Within PET-OMat-S (machine-learned potential), Cs2CrF5 (P4/mmm) is found to have a bulk modulus K of 22 GPa.
Within HSE06+D3, ZrSnPtS6 (P3m1) (+0.5% biaxial strain in the (0001) plane) is found to have a volume of 22 Å³ per atom.
WNi5Al4 (P4/mmm) (+1.5% biaxial strain in the (001) plane) was studied in PET-MAD-S 1.6 (machine-learned potential), where its ΔE vs. the undeformed cell equals 2.800 meV per atom and its mean biaxial stress (tension positive) equals 2.537 GPa.
ScCu2Al3 (P6/mmm) was studied in PET-OMat-S (machine-learned potential), where its volume equals 16 Å³ per atom.
Within MACE-MPA-0 (machine-learned potential), MgZrSi2O7 (C2) is found to have a heat of formation of -3.1 eV atom⁻¹.
Within SevenNet-0 (machine-learned potential), Ga3Al2N4As (Cm) is found to have a heat of formation of -0.6 eV atom⁻¹.
La2FeSn (Pnma) was studied in r²SCAN, where its calculated E_gap equals 0.0 eV.
Ca2HfZr3Ir4 (C222) was studied in PBEsol, where its heat of formation equals -0.6 eV atom⁻¹.
Within PET-MAD-S 1.6 (machine-learned potential), parkerite-type Pd3Bi2Se2 (-1.5% uniaxial strain along [001]) is found to have a ΔE vs. the undeformed cell of 0.513 meV per atom and a uniaxial tensile stress (negative in compression) of -0.523 GPa.
Cd3HgS4 (Amm2) (+1.5% biaxial strain in the (010) plane) was studied in r²SCAN, where its volume equals 27 Å³ per atom.
Within PBEsol, rutile MgF2 (P42/mnm) (-3% biaxial strain in the (001) plane) is found to have a lowest zone-centre optic mode frequency (negative when imaginary) of 51.96 cm^-1.
Y3Ni2MnAl3 (P-62m) (spins parallel) was studied in GAM, where its magnetic moment equals 0.4 μ_B/atom.